{"compound": "the reaction Ni(EtCp)2* + H* → Ni(EtCp)* + EtCpH* on Ni/Si-terminated NiSi(111) precovered with 2.6 H per nm²", "system": "1.54 nm² cell, EtCpH: 1-ethylcyclopentadiene", "method": "r2SCAN+rVV10//rev-vdW-DF2", "remark": "the same calculation in rev-vdW-DF2 missed its lab check on clean surfaces' barriers; the layer rearranges into a higher form than its reference, and a lower one may exist; the barrier may be too low, as DFT didn't follow the whole path; DFT didn't follow the whole path; the saddle is mainly another motion than the bond's breaking", "activation barrier with respect to the separately adsorbed reactants [eV]": 1.01}
{"compound": "one hafnium atom on free-standing monolayer 1H-WSe₂ with a vacancy of one tungsten and three of its selenium neighbours (cut from the upper face)", "method": "r2SCAN+rVV10", "remark": "this method missed its lab check", "−ΔE_ads at the most stable site, relative to the free atom [eV]": 8.47, "lowest-energy-site energy with respect to bulk hafnium [eV]": -1.78, "ΔE_min (ref. adatom on pristine sheet) [eV]": -6.69}
{"compound": "C on Si's site near the interface of nitrided SiO2 on the polar faces of 4H-SiC", "system": "depth 1.9 Å in a-SiO₂ from interface 2, C-face 4H-SiC(0001̄)/nitrided SiO₂, site bound to 4 O", "method": "r2SCAN meta-GGA", "remark": "one site in one model; includes a wider rearrangement of the stack; its rebonding leaves an atom further out short of a bond; involves a charge that breaks a bond of the interface's own; not converged with the cell's size; the same calculation in HSE06 missed its lab check", "trap energy ET − EV for the 0/-1 transition, with EV of 4H-SiC [eV]": 1.30, "trap energy ET − EV for the -1/-2 transition, with EV of 4H-SiC [eV]": 1.83}
{"compound": "(100) surface of Si₀.₅Ge₀.₅ in the 2×1 reconstruction with one H at each end of every dimer", "system": "etch step (*Ge)2(*SiH)Ge• + CF4(g) → (*Ge)2(*SiH)GeF + CF3(g) (the dangling bond taking F from CF4), supercell cross-section 1.22 nm²", "method": "RPBE//r2SCAN+rVV10", "remark": "not checked against measurements; one random arrangement of the alloy", "pre-reaction adsorption energy (negative = favorable) [eV]": 0.18, "overall reaction energy (isolated reactants to isolated products) [eV]": 0.61, "reaction energy from separated reactants to adsorbed products [eV]": 0.80, "desorption energy E_des of the volatile product [eV]": -0.19}
{"compound": "dried amorphous SiO₂ slab with a free OH coverage of 1.4 per nm² and strained Si exposed at the surface", "system": "band of the symmetric Si-C stretch of CH3 bonded to Si (mixed with the motion of the slab's own bonds; symmetric Si-O stretch of O bonded to two Si; one mode per cell) at the reacting site after the step O-H* + SiMe3(NMe2) → O-SiMe3* + HNMe2, supercell cross-section 1.5 nm²", "method": "rev-vdW-DF2", "remark": "one small patch, and a learned potential made the glass; the product may have lower forms", "mean length of the bonds involved in the stretch [Å]": 1.870}
{"compound": "Aurivillius-phase SrBi2Ta2O9", "space_group": "Cmc21", "system": "Gd on Sr's site", "method": "DD-RSH-CAM", "r_min(Gd–O), charge state q = +1 [Å]": 2.39, "off-centre displacement of the Gd atom at charge +1 [Å]": 0.14}
{"compound": "amorphous Si3N4 with 4.3 NH2 and 4.3 NH per nm²", "system": "etch step (*N)2SiF2 + HCl(g) → (*N)SiClF2 + *NH (HCl breaking the Si-N back bond; once the site has reacted with 1 HF), at the Si that starts bonded to F at 1.59, F at 1.61, N at 1.73 and N at 1.75 Å, whose 1.73 Å bond breaks, 1.16 nm² cell", "method": "r2SCAN+rVV10", "remark": "a proton is already shared or passed in the adsorbed state; one patch of a glass that a learned potential made; one site of one small amorphous model; the surface is metastable, as it has a lower form", "ΔZPE‡ (relative to the adsorbed state) [eV]": -0.01, "ZPE correction to E_ads (before reaction) [eV]": 0.15}
{"compound": "a-In-Zn-O (cation ratio In:Zn = 1:3)", "system": "O atom (bonded to 4 Zn; 3.70 Å from the defect) at interstitial H (charge +1; as a hydroxyl; nearest metals Zn at 2.2 Å, Zn at 2.3 Å, Zn at 2.5 Å, Zn at 2.7 Å and Zn at 2.7 Å)", "method": "r2SCAN meta-GGA", "remark": "not checked against measurements; a learned potential made the glass; without the cell's charged background, about 0.2 eV higher per unit of positive charge; with the core hole its sign may differ", "initial-state O 1s core-level binding energy shift relative to the O average in the defect-free film [eV]": 0.63, "O 1s BE shift (initial state only, same atom, defective minus pristine) [eV]": 0.03}
{"compound": "near-interface V_O, amorphous HfO₂ on 1L WSe₂", "system": "interface 1, depth 2.0 Å into a-HfO₂, 3 hafnium neighbors", "method": "r2SCAN+rVV10", "remark": "one site in one model; a metastable level in HSE06; the same calculation in HSE06 missed its lab check", "(+1/0) charge transition level above the VBM of monolayer WSe₂ [eV]": 1.39}
{"compound": "aqueous reaction of H₃PO₄ with Si(NH₂)₃–NH₂ (a molecular model of silicon nitride) to cleave the Si–N linkage", "system": "1 extra explicit H2O, 1 M etchant, associative mechanism", "method": "ωB97M-V/C-PCM//B3LYP-D4", "remark": "this method missed its lab check", "reactant-complex free energy at 25 °C, referenced to the free reactants [kJ/mol]": -8.0, "Gibbs free energy difference ΔG at 25 °C of transition state 1 (Si-O formation accompanied by H transfer) with respect to the sum of the isolated reactants [kJ/mol]": 15.3, "ΔG of the adduct intermediate with respect to the separate reactants at 25 °C [kJ/mol]": -70.4, "G(TS2) − G(separated reactants) for the Si–N bond-breaking step at 25 °C [kJ/mol]": -43.0, "ΔGPC relative to isolated reactants (T = 25 °C) [kJ/mol]": -95.0}
{"compound": "hydroxylated wurtzite ZnO(10-10), with 3.0 terminal OH, 3.0 bridging OH and 3.0 H2O per nm²", "system": "etch step *Zn + *OH + HF(g) → *Zn-F + H2O(g) (HF turning OH into H2O), supercell cross-section 1.34 nm²", "method": "HSE06-D3(BJ)//r2SCAN+rVV10", "calculated energy gap Eg of the thin slab with its surface states prior to the reaction [eV]": 3.11, "pre-reaction highest occupied energy level of the slab with respect to vacuum [eV]": -6.80, "vacuum-referenced lowest unoccupied eigenvalue of the slab prior to the step [eV]": -3.69, "calculated energy gap Eg of the thin slab with its surface states at the transition state [eV]": 3.11, "calculated electronic band gap of the thin slab model at the end of the step, including surface states, with any evolved gas removed [eV]": 3.11, "E_HOMO of the reacted slab (E_vac = 0, any gas product removed) [eV]": -7.08}
{"compound": "AlN(0001):H", "system": "reaction AlCH3(g) → AlCH3* (adsorption of a growth species), H adatoms at 0.75 per surface atom, 1.00 nm² cell", "method": "r2SCAN+rVV10", "remark": "not checked against measurements", "adsorption energy Ead (more negative means stronger binding) [eV]": -3.36}
{"compound": "atomic H adsorbed on Ir(211) precovered with 2.2 hfac per nm²", "system": "1.82 nm² cell, hfac: hexafluoroacetylacetonate", "method": "rev-vdW-DF2", "adsorbate net charge from Bader charge analysis [e]": -0.10, "work function shift upon adsorption [eV]": -0.01, "highest harmonic wavenumber of the adsorbate [1/cm]": 1416}
{"compound": "a-In-Ga-O (cation ratio In:Ga = 1:2)", "system": "O atom (neighbours Ga at 1.84 Å (which has 5 O), Ga at 1.90 Å (5 O), In at 2.12 Å (6 O)), pristine structure from quench run 4, 1 eV line broadening, absolute energy scale set by the measured peak of ZnO", "method": "r2SCAN with half a core hole", "remark": "such values missed their lab check; a learned potential made the glass", "O K-edge XANES onset energy at σ = 0.25 Mb [eV]": 532.24, "O K-edge absorption centroid position in the 528–548 eV window [eV]": 539.42, "X-ray absorption peak energy Ep (O K edge, 1st of 2 peaks) [eV]": 535.1, "photon energy of O K-edge absorption peak 2 of 2 [eV]": 540.6}
{"compound": "Si₂Cl₆* splitting into 2 SiCl₃* on Si-terminated TaSi₂(101̄2) precovered with 6.5 Br per nm²", "system": "cell cross-section 1.53 nm^2", "method": "optB88-vdW//rev-vdW-DF2", "remark": "the same calculation in rev-vdW-DF2 missed its lab check on clean surfaces' barriers; the surface itself rearranges; the layer rearranges into a higher form than its reference, and a lower one may exist; further bonds break past the saddle", "intrinsic activation energy of the surface step, from the adsorbed reactant [eV]": 3.19, "transition-state level on the energy profile, with the gas-phase reactant as zero [eV]": 2.55, "change in apparent activation energy relative to the clean surface, both measured from the gas phase [eV]": 2.55}
{"compound": "reaction RuCp2* → Ru(Cp)* + (Cp)* on Ru(0001) precovered with 3.8 CO per nm²", "system": "cell cross-section 1.59 nm^2", "method": "harmonic transition-state theory on optB88-vdW//rev-vdW-DF2", "remark": "the same calculation in rev-vdW-DF2 missed its lab check on clean surfaces' barriers; the saddle is mainly another motion than the bond's breaking; may be too fast, as any rise to the separated fragments isn't counted", "base-10 logarithm of the forward reaction rate constant in s⁻¹ at 200 °C": -1.2, "base-10 logarithm of the forward reaction rate constant in s⁻¹ at 300 °C": 1.2, "base-10 logarithm of the forward reaction rate constant in s⁻¹ at 400 °C": 2.9}